crystal, system, functional, remark, reaction energy (each species adsorbed separately) [eV]
C6* (ring) → C6* (chain) on Mo(321), "chain-C6: a chain of bare carbon atoms, ring-C6: a ring of bare carbon atoms", rev-vdW-DF2, not checked against measurements, -1.59
decomposition of adsorbed BH2N(C(CH3)(NCH3))(CH3) to adsorbed BHN(C(CH3)(NCH3))(CH3) and adsorbed H over Ru(0001), -, RPBE//rev-vdW-DF2, not checked against measurements, -0.12